Calculated properties

Calculations on BaNiRhP2 (I-4m2) with MS-B86bl yield an electronic DOS in a window of about ±0.2 eV centered on the Fermi energy of 0.802 states/eV per atom.
Calculations on rhombohedral CdSiN2 (R-3m) with DFT-LDA yield an electronic DOS in a window of about ±0.2 eV centered on the Fermi energy of 0.198 states/eV per atom and a ⟨vF⟩ of 2.558 10⁵ m/s.
Calculations on hexagonal GaAl2NiSr2 (P-6m2) with DFT-LDA yield an electronic DOS in a window of about ±0.2 eV centered on the Fermi energy of 0.731 states/eV per atom.
Calculations on trigonal Ni2ZrAs2 (P-3m1) with vdW-DF3-opt2 yield an electronic DOS in a window of about ±0.2 eV centered on the Fermi energy of 0.644 states/eV per atom.
Calculations on tetragonal Al5Ni4Ru (P4/mmm) with optB88-vdW yield an electronic DOS in a window of about ±0.2 eV centered on the Fermi energy of 0.448 states/eV per atom.
With GGA-PBEsol, we obtain for orthorhombic Ti3WC4 (Pmm2) an electronic DOS in a window of about ±0.2 eV centered on the Fermi energy of 0.786 states/eV per atom.
With GGA-PBEsol, we obtain for rhombohedral SnHf2N (R3m) an electronic DOS in a window of about ±0.2 eV centered on the Fermi energy of 0.354 states/eV per atom, a ⟨vF⟩ of 6.773 10⁵ m/s, an arithmetic mean of the Voigt and Reuss shear moduli of 86.12 GPa, a Hill Young's modulus EH of 219.6 GPa, an elastic stiffness c11 of 269.2 GPa and an elastic stiffness c12 of 100.0 GPa.
With HSE, we obtain for Sc2Sb (P4/nmm) an electronic DOS in a window of about ±0.2 eV centered on the Fermi energy of 0.695 states/eV per atom.
With GGA-PBEsol, we obtain for monoclinic GaIn (P2_1/m) an electronic DOS in a window of about ±0.2 eV centered on the Fermi energy of 0.420 states/eV per atom, a ⟨vF⟩ of 11.38 10⁵ m/s, an unscreened plasma energy averaged over polarisation directions of 10.43 eV and an orientation-averaged ρλ product of 6.784 10⁻¹⁶ Ω m².
With r²SCAN, we obtain for tetragonal CuPdHfSi2 (I-4m2) an electronic DOS in a window of about ±0.2 eV centered on the Fermi energy of 0.252 states/eV per atom, an unscreened plasma energy averaged over polarisation directions of 4.504 eV, a ħω_p,ab of 4.489 eV, a Drude plasma frequency for light polarized along c of 4.532 eV, an orientation-averaged ρλ product of 16.60 10⁻¹⁶ Ω m² and a ρ0λ within the basal plane of 17.26 10⁻¹⁶ Ω m².
With HSEsol, we obtain for AgSn2 (Fm-3m) (+1.6% biaxial strain in the (111) plane, other dimensions held) (remark: doubtful) an electronic DOS in a window of about ±0.2 eV centered on the Fermi energy of 0.489 states/eV per atom and a ⟨vF⟩ of 11.29 10⁵ m/s.
With HISS+SOC, we obtain for tetragonal ZnAuPtTi (I-4m2) an electronic DOS in a window of about ±0.2 eV centered on the Fermi energy of 0.469 states/eV per atom and a ⟨vF⟩ of 5.757 10⁵ m/s.